When a Ni-for-Li substitution (site 1 of 3) in Li5ReO6 (C2/m, monoclinic) (1 in 20) is calculated with PBEsol+SOC, the net spin moment of the cell is 1.075 μB, the largest spin moment on one atom is 1.383 μB and the largest orbital moment on one atom, in size is 0.164 μB.
We ran r2SCAN+SOC on a Sb-for-S substitution (site 1 of 4) in Hf2ZrNbS8 (P-3m1, trigonal) (1 in 24) and found that its density of states within about 0.4 eV of the Fermi level is 0.281 states/eV per atom.
When Hf substituting for Nb in NbVO5 (Pnma) (1 in 4) is calculated with r2SCAN+rVV10 (remark: doubtful: the moment doesn't fit the electron count, so bands are partly filled on this k-mesh), the net spin moment of the cell is 0.503 μB and the largest spin moment on one atom is 0.265 μB.
When a (10-10) film of La3CoAl3Si2 (about 12 Å thick (on the ordered crystal's own axes), with Y for the outermost La) is calculated with DFT-PBEsol, the work function is 3.30 eV.
When a Co-for-Fe substitution in FeIr2 (P-3m1, trigonal) (1 in 9) is calculated with HSEsol, the density of states within about 0.4 eV of the Fermi level is 0.652 states/eV per atom, the spin polarisation near the Fermi level is 2.19 %, the net spin moment of the cell is 28.53 μB and the largest spin moment on one atom is 3.461 μB.
When Hf substituting for Zr in Zr3Ag3S8 (R-3m) (1 in 6) is calculated with hybrid DFT (HSE06) (remark: doubtful: it includes the strain energy of another functional's geometry), the substitution energy is -0.10 eV.
When SnHgMg2S3Te (Imm2, orthorhombic) is calculated with DFT (r2SCAN), the mean distance from Sn to its 4 nearest neighbours is 2.839 Å.
When the NbSi(001) surface (P2_13, cubic) (10.0 Å film) is calculated with hybrid DFT (HSE06), the work function is 3.99 eV.
When Al substituting for S (site 2 of 3) in HfS3 (P21/m) (1 in 24) is calculated with rVV10 (remark: doubtful), the substitution energy is 0.31 eV.
We ran DFT (r2SCAN) on a neutral At-on-P antisite in Sr2PAt (R-3m, rhombohedral) (28-atom cell) and found that its mean outward shift of the defect site's first shell of neighbours is 0.349 Å and its largest shift of a host atom is 0.353 Å.
When the (001) surface of VMo2 (C2/m) (17.4 Å film) is calculated with hybrid DFT (HSE06), the work function is 4.62 eV.
When Ca2CdAuZn4 (Pm, monoclinic) is calculated with AM05 (remark: doubtful: it includes the strain energy of another functional's geometry), the energy of mixing from CaAuZn2 and CaCdZn2 in the Cmcm structure is 9.462 meV/atom.
When a Pb-for-Si substitution (site 5 of 6) in SnSi6C2Ge5 (R3m, rhombohedral) (1 in 18) is calculated with PET-OMat-S (machine-learned potential), the substitution energy is 1.46 eV.
When a Sc-for-Ta substitution in TiAl3-type TaPd3 (11.1% Sc) is calculated with DFT (r2SCAN), the density of states within about 0.4 eV of the Fermi level is 0.361 states/eV per atom.
We ran r2SCAN+SOC on a neutral Zn vacancy in Pd2AgZn (Fm-3m) (32-atom cell) and found that its density of states within about 0.4 eV of the Fermi level is 0.213 states/eV per atom.
When Fe substituting for Co in HfCo2 (Fd-3m) (1 in 16) is calculated with DFT-PBEsol, the density of states within about 0.4 eV of the Fermi level is 1.283 states/eV per atom, the spin polarisation near the Fermi level is -9.80 %, the net spin moment of the cell is 3.88 μB and the largest spin moment on one atom is 1.400 μB.